Computed values

otherwise clean Si0.5Ge0.5(001)-(2×1) coherently strained to Si (−2.0% strain), reaction SiHCl* → SiCl* + H* (decomposition of an adsorbed fragment; the group's H moves to a surface Si atom that is two bonds from its site) bridging the two atoms of one dimer (Si and Si), 2.36 nm² cell by r2SCAN+rVV10 (remark: one random arrangement of the alloy) → ZPE correction to Ea -0.10 eV, ΔZPE of reaction -0.01 eV
amorphous InGaZnO4 surface at a coverage of 6.9 OH per nm², surface O atom (bonded to Zn and 2 Ga, and to Zr of the adsorbate; 0.5 Å below the adsorbate-free surface's top heavy atom) beside the adsorbed product of the step O-H* + O-Zr(C5H5)(NMe2)2* → (O)2Zr(C5H5)(NMe2)* + HNMe2 (earlier: ZrCp(NMe2)3 binds at O-H and loses NMe2 as HNMe2), coverage 0.86 per nm² by HSE06 ΔSCF on r2SCAN+rVV10 geometries (remark: its lab check passed, but had no case like this; one small patch, and a learned potential made the glass; the surface is metastable, as it has a lower form; the product may have lower forms) → binding energy Eb of the oxygen 1s level with respect to the vacuum level of the surface without adsorbates (calibrated to one measured line) 535.60 eV, O 1s CLS relative to the substrate component 1.06 eV
Sc-Al compound ScAl [Pm-3m], palladium replacing scandium (Pd_Sc) by optB86b-vdW on r2SCAN geometries (remark: not checked against measurements; may not be converged with the cell's size) → defect formation energy of dissolved Pd, chemical potentials fixed by bulk Pd and bulk Sc -0.44 eV
diamond-cubic Ge, manganese at an interstitial site (Mn_i), at the measured lattice, charge +1, spin 2, about C3v symmetry, nucleus: Ge with 4 Ge at 2.43 to 2.44 Å, 5.02 Å from the atom with the most spin, mean of 3 alike by HSE06 hybrid DFT (remark: the isotropic part lacks core polarization) → ⁷³Ge hyperfine principal value A1 (ordered by increasing magnitude) -1.49 MHz, principal HFCC A(⁷³Ge), intermediate in magnitude -1.49 MHz, principal ⁷³Ge HFCC of greatest magnitude -2.14 MHz
the aqueous cleavage of the Si-N bond of SiF2-NH in the ring SiF2NH(SiH2NH)2 (a cluster model of silicon nitride) by water (helped by H3PO4), 3 further explicit waters, etchant at 1 mol/L, an alternative to the lowest path found, associative path by ωB97M-V/C-PCM//B3LYP-D4 (remark: this method missed its lab check; the vibrations don't confirm a saddle; ωB97M-V's Si-N barriers are far below those from measured etch rates) → effective activation Gibbs energy at 25 °C (maximum rise above the lowest preceding minimum, reactants included) 86.5 kJ mol⁻¹
2H-MoTe2 [P63/mmc], Ir on Mo's site, in the growth that favours it most, with chemical potentials relative to the elements of -0.79 eV for Ir and -0.69 eV for Mo by r2SCAN+rVV10 with HSE06 band edges (remark: not checked against measurements) → defect formation energy at the valence band maximum (q = +1) 1.23 eV, defect formation energy at the valence band maximum (q = 0) 1.80 eV, defect formation energy at the valence band maximum (q = -1) 2.81 eV, defect formation energy at the valence band maximum (q = -2) 4.16 eV, ΔHf (EF = E_VBM + Eg/2) 1.80 eV
one NO molecule on isolated monolayer h-BN perforated by a ten-atom, two-ring pore with 8 edge atoms each passivated by one H, the relaxed defect's two sides differ, and one is called the upper, in its physisorption well on the upper side on the way in by RPBE-D3(0) on r2SCAN+rVV10 geometries → net spin moment 1 μB
TiAlN2 [I41/amd], I trapped at a vacancy of Ti, I next to 6 N and 3 Ti, one Al atom moved from its own site to a site of Ti by RPBE on rescaled r2SCAN geometries (remark: not checked against measurements; the small cell strains the interstitial, raising its energy; the lone vacancy reconstructs, with one Al atom moved from its own site to a site of Ti) → Eb of interstitial I to the vacancy (no ZPE, Eb > 0 for attraction) 3.78 eV, trapping energy of interstitial iodine at the vacancy (positive if trapping is favourable, including r2SCAN zero-point energy) 3.79 eV
the first transition state in the aqueous cleavage of the Si-Sb bond of SiH2(OH)-SbH2 (a cluster model of antimony-doped silicon) by OH⁻ with N(CH3)4⁺, 3 further explicit waters, etchant at 1 mol/L, its parts already together, direct path with no adduct; at this point: Si-O forms, Si-Sb breaks and 2 H transfers by B3LYP-D4/C-PCM → Si(central)–Sb(leaving) bond length 2.698 Å, magnitude of the imaginary wavenumber 419 cm^-1, length of the forming Si–O bond 2.112 Å, angle between the forming bond and the leaving-group bond 177 degrees
non-crystalline ZrSiO4, reaction Si-O + H2 → Si-H + H-O of one molecule with one Si-O bond, at one 1.64 Å bond picked as typical, with the attacked Si bonded to 4 O, and the leaving O to 2 Si at an angle of 120° to the bond, before the molecule comes by r2SCAN+rVV10 (remark: a learned potential made the glass) → attacked-Si Bader charge 3.25 e, leaving O Bader charge -1.62 e
[TaO(C3H2O4)(OH)3]2- (solvent: water), distorted octahedral, singlet, ligand bound by 2 carboxyl O; ligand, in any protonation state: malonate by B3LYP-D4/C-PCM with no outer waters → shortest tantalum–carboxyl oxygen bond length 2.138 Å, longest bond distance between Ta and a carboxyl O of the ligand 2.252 Å, bond length R(Ta–O_oxo) 1.785 Å, length of the shortest Ta–OH bond 1.984 Å, greatest tantalum–oxygen distance to coordinated OH⁻ 2.023 Å
S_O near the a-HfO2/monolayer MoS2 interface, 1.4 Å into the amorphous HfO2 from interface 2, at a site bonded to 3 Hf, Fermi level at the VBM of monolayer MoS2, against orthorhombic S8 and O2 molecules by HISS (remark: one site in one model; includes a wider rearrangement of the stack; not checked against measurements) → formation energy, charge state +2 -1.38 eV, formation energy, charge state +1 1.56 eV, formation energy, charge state 0 2.39 eV